{"formula": "rutile SnO2", "sg": "P42/mnm", "case": "C on O's site, net spin 0 μB at charge +4 and 1 μB at charge +3, in a metastable form at charge +4 and +3", "xc": "DFT-r2SCAN", "remark": "it has rearranged away from the named sites; one charge is never the lowest (negative U); the same atoms are lower as another defect; such values missed their lab check", "relaxation energy (charge +4, from the geometry of charge +3) [eV]": 1.26, "Huang Rhys factor (charge +4, from the geometry of charge +3)": 37, "effective phonon energy (charge +4, along the +4/+3 configuration coordinate) [meV]": 29, "effective phonon energy (charge +3, along the +4/+3 configuration coordinate) [meV]": 29}
{"formula": "cubic BAs", "sg": "F-43m", "case": "H_i center, total magnetization (μB): 1 for q = 0, 0 for q = -1, metastable minimum for q = -1", "xc": "DD-r2SCAN", "remark": "such values missed their lab check", "relaxation energy (charge 0, from the geometry of charge -1) [eV]": 0.17, "Huang Rhys factor (charge 0, from the geometry of charge -1)": 7.3, "effective phonon energy (charge 0, along the 0/-1 configuration coordinate) [meV]": 23, "relaxation energy (charge -1, from the geometry of charge 0) [eV]": 0.13, "Huang Rhys factor (charge -1, from the geometry of charge 0)": 6.8, "effective phonon energy (charge -1, along the 0/-1 configuration coordinate) [meV]": 19}
{"formula": "monoclinic HfO2", "sg": "P21/c", "case": "In on Hf's site next to interstitial H, net spin 1 μB at charge -1 and 0 μB at charge -2, in a metastable form at charge -1", "xc": "DFT-HSE06", "remark": "one charge is never the lowest (negative U); the pair isn't bound at some charges; such values missed their lab check", "relaxation energy (charge -1, from the geometry of charge -2) [eV]": 1.66, "Huang Rhys factor (charge -1, from the geometry of charge -2)": 51, "effective phonon energy (charge -1, along the -1/-2 configuration coordinate) [meV]": 29, "relaxation energy (charge -2, from the geometry of charge -1) [eV]": 2.23, "Huang Rhys factor (charge -2, from the geometry of charge -1)": 55, "effective phonon energy (charge -2, along the -1/-2 configuration coordinate) [meV]": 38}
{"formula": "Si", "case": "Pd_Si center", "xc": "DFT-HSE06", "remark": "unreliable, as a larger cell changes the relaxation energy greatly", "relaxation energy (electron capture at charge +1) [eV]": 0.21, "mean phonon energy (electron capture at charge +1) [meV]": 31}
{"formula": "4H-SiC", "case": "Cl_C–C_Si pair, at the hexagonal C site and the quasi-cubic Si site, total magnetic moment 0 μB (charge +3) and 1 μB (charge +2), metastable state of charge +2", "xc": "DFT-r2SCAN", "remark": "such values missed their lab check", "relaxation energy (charge +3, from the geometry of charge +2) [eV]": 0.37, "Huang Rhys factor (charge +3, from the geometry of charge +2)": 4.6, "effective phonon energy (charge +3, along the +3/+2 configuration coordinate) [meV]": 74, "relaxation energy (charge +2, from the geometry of charge +3) [eV]": 0.34, "Huang Rhys factor (charge +2, from the geometry of charge +3)": 4.4, "effective phonon energy (charge +2, along the +3/+2 configuration coordinate) [meV]": 70}
{"formula": "β-Si3N4", "sg": "P63/m", "case": "Ge on Si's site next to P on Si's site, net spin 0 μB at charge +1 and 1 μB at charge 0", "xc": "DFT-r2SCAN", "remark": "one charge is never the lowest (negative U); such values missed their lab check", "relaxation energy (charge +1, from the geometry of charge 0) [eV]": 1.49, "Huang Rhys factor (charge +1, from the geometry of charge 0)": 31, "effective phonon energy (charge +1, along the +1/0 configuration coordinate) [meV]": 44, "relaxation energy (charge 0, from the geometry of charge +1) [eV]": 0.99, "Huang Rhys factor (charge 0, from the geometry of charge +1)": 21, "effective phonon energy (charge 0, along the +1/0 configuration coordinate) [meV]": 40}
{"formula": "sinoite (Si2N2O)", "case": "F_O center, total magnetization (μB): 1 for q = 0, 0 for q = -1, metastable minimum for q = 0", "xc": "DFT-HSE06", "remark": "one charge is never the lowest (negative U); it has rearranged away from the named sites; such values missed their lab check", "relaxation energy (charge 0, from the geometry of charge -1) [eV]": 2.05, "relaxation energy (charge -1, from the geometry of charge 0) [eV]": 3.22}
{"formula": "rutile (TiO2)", "case": "Ir_Ti center, net magnetization 1 μB (q = 0), 0 μB (q = -1)", "xc": "DD-r2SCAN", "remark": "depends on the cell's size; such values missed their lab check", "relaxation energy (charge 0, from the geometry of charge -1) [eV]": 0.64, "Huang Rhys factor (charge 0, from the geometry of charge -1)": 13, "effective phonon energy (charge 0, along the 0/-1 configuration coordinate) [meV]": 36, "relaxation energy (charge -1, from the geometry of charge 0) [eV]": 0.63, "Huang Rhys factor (charge -1, from the geometry of charge 0)": 13, "effective phonon energy (charge -1, along the 0/-1 configuration coordinate) [meV]": 36}
{"formula": "α-quartz SiO2", "sg": "P3221", "case": "C on Si's site next to Ge on Si's site, net spin 0 μB at charge 0 and 1 μB at charge -1", "xc": "HISS", "remark": "one charge is never the lowest (negative U); such values missed their lab check", "relaxation energy (charge 0, from the geometry of charge -1) [eV]": 2.87}
{"formula": "Al4Sb3As", "sg": "P-43m", "case": "Sn_As center, chemically ordered alloy", "xc": "r2SCAN+rVV10 with HSE06 band edges", "remark": "unreliable, as a larger cell changes the relaxation energy greatly; this method missed its lab check on levels", "relaxation energy (electron capture at charge 0) [eV]": 0.11, "mean phonon energy (electron capture at charge 0) [meV]": 32}
{"formula": "monoclinic ZrO2", "case": "Ba_Zr center, net magnetization 2 μB (q = +2), 1 μB (q = +1)", "xc": "DFT-HSE06", "remark": "the same atoms are lower as another defect; from an extrapolated curve; such values missed their lab check", "relaxation energy (charge +2, from the geometry of charge +1) [eV]": 1.23, "Huang Rhys factor (charge +2, from the geometry of charge +1)": 33}
{"formula": "ZnTe", "sg": "F-43m", "case": "Co on Zn's site, net spin 3 μB at charge 0 and 2 μB at charge -1", "xc": "DD-r2SCAN", "remark": "such values missed their lab check", "relaxation energy (charge 0, from the geometry of charge -1) [eV]": 0.16, "Huang Rhys factor (charge 0, from the geometry of charge -1)": 12, "effective phonon energy (charge 0, along the 0/-1 configuration coordinate) [meV]": 12, "relaxation energy (charge -1, from the geometry of charge 0) [eV]": 0.16, "Huang Rhys factor (charge -1, from the geometry of charge 0)": 12, "effective phonon energy (charge -1, along the 0/-1 configuration coordinate) [meV]": 12}
{"formula": "α-quartz GeO2", "sg": "P3121", "case": "N on O's site, net spin 1 μB at charge 0 and 0 μB at charge -1", "xc": "DFT-HSE06", "remark": "such values missed their lab check", "relaxation energy (charge 0, from the geometry of charge -1) [eV]": 1.13, "Huang Rhys factor (charge 0, from the geometry of charge -1)": 30, "effective phonon energy (charge 0, along the 0/-1 configuration coordinate) [meV]": 31, "relaxation energy (charge -1, from the geometry of charge 0) [eV]": 1.16, "Huang Rhys factor (charge -1, from the geometry of charge 0)": 29, "effective phonon energy (charge -1, along the 0/-1 configuration coordinate) [meV]": 33}
{"formula": "α-Al2O3", "sg": "R-3c", "case": "interstitial Cu, net spin 1 μB at charge 0 and 0 μB at charge -1, in a metastable form at charge -1", "xc": "HISS", "remark": "one charge is never the lowest (negative U); such values missed their lab check", "relaxation energy (charge 0, from the geometry of charge -1) [eV]": 1.76, "relaxation energy (charge -1, from the geometry of charge 0) [eV]": 1.60}
{"formula": "GaN", "case": "F_i–Fe_Ga pair, total magnetization (μB): 3 for q = +1, 4 for q = 0, metastable minimum for q = +1", "xc": "DD-r2SCAN", "remark": "the same atoms are lower as another defect; the pair isn't bound at some charges; from an extrapolated curve; such values missed their lab check", "relaxation energy (charge +1, from the geometry of charge 0) [eV]": 0.34, "Huang Rhys factor (charge +1, from the geometry of charge 0)": 8.7}
{"formula": "hexagonal La2O3", "sg": "P-3m1", "case": "Sc on La's site, net spin 1 μB at charge +1 and 0 μB at charge 0", "xc": "DFT-HSE06", "remark": "from an extrapolated curve; such values missed their lab check", "relaxation energy (charge +1, from the geometry of charge 0) [eV]": 0.93, "Huang Rhys factor (charge +1, from the geometry of charge 0)": 33}
{"formula": "beta-Ga2O3", "sg": "C2/m", "case": "Va_O–N_O pair, on O bonded to 4 Ga at 2.01 Å on average and O bonded to 4 Ga at 2.01 Å on average, magnetization 1 μB per cell at charge +2 and 0 μB per cell at charge +1, not the lowest-energy form at charge +2", "xc": "DFT-HSE06", "remark": "such values missed their lab check", "relaxation energy (charge +2, from the geometry of charge +1) [eV]": 1.29, "Huang Rhys factor (charge +2, from the geometry of charge +1)": 37, "effective phonon energy (charge +2, along the +2/+1 configuration coordinate) [meV]": 30, "relaxation energy (charge +1, from the geometry of charge +2) [eV]": 1.60, "Huang Rhys factor (charge +1, from the geometry of charge +2)": 36, "effective phonon energy (charge +1, along the +2/+1 configuration coordinate) [meV]": 41}
{"formula": "Ge", "case": "P_Ge–Bi_Ge pair, net magnetization 1 μB (q = +1), 0 μB (q = 0)", "xc": "DFT-HSE06", "remark": "one charge is never the lowest (negative U); it has rearranged away from the named sites; from an extrapolated curve; such values missed their lab check", "relaxation energy (charge +1, from the geometry of charge 0) [eV]": 0.65, "relaxation energy (charge 0, from the geometry of charge +1) [eV]": 0.44}
{"formula": "bixbyite In2O3", "case": "Va_In–Ga_In pair, on In bonded to 6 O at 2.19 Å on average and In bonded to 6 O at 2.19 Å on average, magnetization 0 μB per cell at charge -1 and 1 μB per cell at charge -2, not the lowest-energy form at charge -1", "xc": "DD-r2SCAN", "remark": "a lower electronic state was found; one charge is never the lowest (negative U); such values missed their lab check", "relaxation energy (charge -1, from the geometry of charge -2) [eV]": 2.91}
{"formula": "cubic BN", "case": "B_N center, net magnetization 0 μB (q = +2), 1 μB (q = +1)", "xc": "DFT-HSE06", "remark": "the spin is unsure; such values missed their lab check", "relaxation energy (charge +2, from the geometry of charge +1) [eV]": 0.75, "Huang Rhys factor (charge +2, from the geometry of charge +1)": 8.7, "effective phonon energy (charge +2, along the +2/+1 configuration coordinate) [meV]": 78, "relaxation energy (charge +1, from the geometry of charge +2) [eV]": 0.96, "Huang Rhys factor (charge +1, from the geometry of charge +2)": 8.3, "effective phonon energy (charge +1, along the +2/+1 configuration coordinate) [meV]": 110}
{"formula": "wurtzite BeO", "sg": "P6_3mc", "case": "Li_Be center, net magnetization 2 μB (q = +1), 1 μB (q = 0)", "xc": "DD-r2SCAN", "remark": "from an extrapolated curve; such values missed their lab check", "relaxation energy (charge +1, from the geometry of charge 0) [eV]": 1.43, "Huang Rhys factor (charge +1, from the geometry of charge 0)": 15}
{"formula": "cubic Y2O3", "sg": "Ia-3", "case": "Cu on Y's site, on the Y site with 6 O neighbours at a mean 2.28 Å, net spin 1 μB at charge -1 and 0 μB at charge -2", "xc": "HISS", "remark": "it has rearranged away from the named sites; such values missed their lab check", "relaxation energy (charge -1, from the geometry of charge -2) [eV]": 1.68, "Huang Rhys factor (charge -1, from the geometry of charge -2)": 54, "effective phonon energy (charge -1, along the -1/-2 configuration coordinate) [meV]": 28, "relaxation energy (charge -2, from the geometry of charge -1) [eV]": 1.70, "Huang Rhys factor (charge -2, from the geometry of charge -1)": 63, "effective phonon energy (charge -2, along the -1/-2 configuration coordinate) [meV]": 24}
{"formula": "AlN", "case": "Va_N–Ge_Al pair, net magnetization 1 μB (q = +1), 0 μB (q = 0)", "xc": "DD-r2SCAN", "remark": "such values missed their lab check", "relaxation energy (charge +1, from the geometry of charge 0) [eV]": 0.84, "Huang Rhys factor (charge +1, from the geometry of charge 0)": 17, "effective phonon energy (charge +1, along the +1/0 configuration coordinate) [meV]": 42, "relaxation energy (charge 0, from the geometry of charge +1) [eV]": 0.86, "Huang Rhys factor (charge 0, from the geometry of charge +1)": 16, "effective phonon energy (charge 0, along the +1/0 configuration coordinate) [meV]": 45}
{"formula": "ZrHfO4", "sg": "Pc", "case": "H_i–F_O pair, on the O sublattice with 1 Hf and 2 Zr neighbours, average bond length 2.11 Å, total magnetization 0 μB for q = +2 and 1 μB for q = +1", "xc": "DFT-HSE06", "remark": "one charge is never the lowest (negative U); the pair isn't bound at some charges; such values missed their lab check", "relaxation energy (charge +2, from the geometry of charge +1) [eV]": 1.05, "Huang Rhys factor (charge +2, from the geometry of charge +1)": 23, "effective phonon energy (charge +2, along the +2/+1 configuration coordinate) [meV]": 39, "effective phonon energy (charge +1, along the +2/+1 configuration coordinate) [meV]": 35}